Calculated properties

α-cristobalite SiO2(101) with a single-silanol density of 4.9 nm⁻², reaction O-Zr(NEtMe)2(OH)* + H2O → O-Zr(NEtMe)(OH)2* + HNEtMe (co-reactant's ligand exchange; following O-H* + Zr(NEtMe)4 → O-Zr(NEtMe)3* + HNEtMe and then O-Zr(NEtMe)3* + H2O → O-Zr(NEtMe)2(OH)* + HNEtMe; the grafted Zr is bonded to one O and one OH of the surface), calculated in a cell of 1.63 square nanometers by r2SCAN+rVV10 (remark: charges from the smooth valence density) -> Bader charge on the reacting Zr atom in the transition state 2.55 e, Bader charge on the reacting N atom in the transition state -1.27 e
β-Si3N4(0001) with 6.0 NH2 and 6.0 NH per nm², reaction N-Zr(NMe2)3* + N2H4 → N-Zr(NMe2)2(NHNH2)* + HNMe2 (co-reactant's ligand exchange; following N-H* + Zr(NMe2)4 → N-Zr(NMe2)3* + HNMe2; the grafted Zr is bonded to one NH and one NH2 of the surface), 1.50 nm² cell by r2SCAN+rVV10 (remark: charges from the smooth valence density) -> Bader charge on the reacting Zr atom in the transition state 2.41 e, Bader charge on the reacting H atom in the transition state 0.49 e
β-ZrF4(-111) slab, ligand transfer F* + TiCl4 → Cl* + TiFCl3, which hands Cl to a top Zr atom (originally bonded to 6 F), simulation cell with a 1.80 nm² cross-section parallel to the surface by r2SCAN+rVV10 -> Bader charge of the reacting Zr atom at the transition state 2.83 e, Bader charge of the reacting F atom at the transition state -0.69 e, Bader charge of the reacting Ti atom at the transition state 2.12 e, Bader charge of the reacting Cl atom at the transition state -0.61 e